Computed values

Mg2CuAlSe4 [I-42m], Zn substituting for Mg, 1 in 8 | GW (G₀W₀@r²SCAN) | theoretical max. energy gap near E_F 2.336 eV | theoretical gap between the highest occupied and lowest unoccupied levels 2.336 eV
Ag2AlBO4 [I-4], Cd substituting for Al, 1 in 4 | DFT-HSE06 | theoretical max. energy gap near E_F 1.778 eV | theoretical gap between the highest occupied and lowest unoccupied levels 0.000 eV
Zr3GeO8 [P-43m] | DFT (LDA) (remark: doubtful: it includes the strain energy of another functional's geometry) | E_f -3.56 eV per atom
ZrCo2P2(100) [I4/mmm], film thickness 3.7 Å | DFT-HSE06 | theoretical electronic band gap 0.00 eV
MgSn4Te5 [C2/m], lead at the tin position (site 2 of 2), sublattice concentration 1/12 | rev-vdW-DF2 (remark: doubtful: it includes the strain energy of another functional's geometry) | ΔE_sub -0.25 eV
Ge3Si [Pmc2_1] | PET-OMat-S (machine-learned potential) | volume per atom 22.9 A^3/atom
Mo2AsS2(010) [P2_1/m], film thickness 4.7 Å | DFT-r2SCAN | surface energy σ 1.10 J/m²
Y3MnAl3Ge2 [P-62m] | DFT-PBEsol | C44 96.09 GPa | largest normal-mode wavenumber at the simulation cell's Brillouin-zone center 311.4 cm^-1 | ν (Hill average) 0.201 | isotropic aggregate V_P 5.944 km s⁻¹ | aggregate shear-wave velocity V_S 3.638 km s⁻¹ | elastic-constant Debye temperature T_D 447.7 K
Ti3VC2N2 [P4/mmm], niobium at the vanadium position, sublattice concentration 1/4 | SG4 (remark: doubtful: it includes the strain energy of another functional's geometry) | ΔE_sub -0.30 eV
YZnSn [P63/mmc], La substituting for Y (next to 6 Zn), 1 in 12 | DFT-HSE06 | DOS within ~0.4 eV of E_F 0.151 states/eV per atom
Cs6GaBAs4 [C2] | PET-OMat-S (machine-learned potential) (remark: doubtful: it relaxed to a cell whose proportions differ from the given one's by over 8%) | volume per atom 44.4 A^3/atom
Sc7Co2Se2 [Imm2] | N12 | DOS within ~0.4 eV of E_F 0.928 states/eV per atom
Sr2AuSb [Fm-3m], neutral Sr vacancy, 32-atom cell | DFT-HSE06 | theoretical max. energy gap near E_F 0.645 eV
MgZn4S4Se(100) [Imm2], film thickness 7.7 Å | DFT-HSE06 | electron affinity χ 3.21 eV
Sc2InN3(001) [Pmmn], film thickness 9.6 Å | DFT (LDA) | electron work function 4.88 eV
CaHe2ZrF6 [Fm-3m], neutral Zr vacancy, 40-atom cell | DFT-r2SCAN (remark: doubtful: the cell's symmetry or starting geometry may have kept it from a lower structure) | mean radial displacement of the defect's first coordination shell (positive outward) -0.139 angstrom | maximum host-atom displacement 0.139 angstrom
VPO5 [P4/nmm], freestanding sheet, number of layers: 1 | optB86b-vdW | E_vac − E_VBM 7.81 eV
LaBiO2Te [I4mm] | MACE-MPA-0 (machine-learned potential) | E_f -2.08 eV per atom
CaLa2SnN [P4/mmm], neutral lanthanum vacancy defect, 30 atoms per supercell, pure elements as reference | DFT-r2SCAN | E_form 1.29 eV
KTlSe2 [I4/mcm] | SevenNet-0 (machine-learned potential) | E_f -0.67 eV per atom
ZrAgAl [P63/mmc], (11-20) surface, 6.8 Å film | r²SCAN+rVV10 | DOS within ~0.2 eV of E_F 1.009 states/eV per atom
WRuCu2Al6(010) [Amm2], film thickness 8.5 Å | DFT (LDA) (remark: doubtful: it includes the strain energy of another functional's geometry) | surface energy σ 1.76 J/m²
LaAl [Cmcm] | HSE12s | volume per atom 26.8 A^3/atom
YNiGe [Pnma], neutral germanium vacancy defect, 24 atoms per supercell, pure elements as reference | r²SCAN+rVV10 | E_form 3.13 eV